Calculated properties

AgAsRa in No. 194 by r²SCAN+rVV10 => volumetric mass density 7.79 g cm⁻³, cohesive energy per atom 3.48 eV per atom
GeNiPt in No. 129 by r²SCAN => volumetric mass density 12.18 g cm⁻³, energy above the lowest-energy combination of other phases 88 meV atom⁻¹, cohesive energy per atom 5.02 eV per atom, Fermi-level density of states 0.45 per eV per atom
Mg₂PdRh₂Sn₄ in No. 119 by r²SCAN => volumetric mass density 7.44 g cm⁻³, energy above the lowest-energy combination of other phases 8 meV atom⁻¹, cohesive energy per atom 3.98 eV per atom, Fermi-level density of states 0.47 per eV per atom
NiCu2Zn3 in P-3m1 by r²SCAN => volumetric mass density 8.71 g cm⁻³, energy above the lowest-energy combination of other phases 11 meV atom⁻¹, cohesive energy per atom 2.96 eV per atom, Fermi-level density of states 0.33 per eV per atom
CuScSe₂ in No. 186 by r²SCAN => volumetric mass density 5.29 g cm⁻³, energy above the lowest-energy combination of other phases 14 meV atom⁻¹, cohesive energy per atom 4.52 eV per atom; vs lab value: CuScSe2 (trigonal, P-3): density = 5.39 g/cm³ (X-ray)
trigonal O₂SY₂ by r²SCAN => volumetric mass density 4.89 g cm⁻³, energy above the lowest-energy combination of other phases -105 meV atom⁻¹, cohesive energy per atom 6.89 eV per atom; vs lab value: density = 4.89 g/cm³ (hexagonal)
Al₄Ga₂Pt₃ in No. 164 by r²SCAN => volumetric mass density 8.92 g cm⁻³, energy above the lowest-energy combination of other phases 11 meV atom⁻¹, cohesive energy per atom 4.98 eV per atom, Fermi-level density of states 0.36 per eV per atom
ordered Rb₀.₅K₀.₅I in No. 225 by r²SCAN => volumetric mass density 3.77 g cm⁻³, energy above the lowest-energy combination of other phases 47 meV atom⁻¹, cohesive energy per atom 2.70 eV per atom
NaYTe2 in R-3m by r²SCAN => volumetric mass density 4.80 g cm⁻³, energy above the lowest-energy combination of other phases -103 meV atom⁻¹, cohesive energy per atom 4.02 eV per atom
BeCsO₄P in No. 186 by r²SCAN => volumetric mass density 4.03 g cm⁻³, energy above the lowest-energy combination of other phases 49 meV atom⁻¹, cohesive energy per atom 5.38 eV per atom
Ga₂O₅SeSr₃ in No. 123 by r²SCAN => volumetric mass density 5.60 g cm⁻³, energy above the lowest-energy combination of other phases 51 meV atom⁻¹, cohesive energy per atom 5.03 eV per atom
Cs₂PtTe₂ in No. 71 by rev-vdW-DF2 => volumetric mass density 6.32 g cm⁻³, energy above the lowest-energy combination of other phases -50 meV atom⁻¹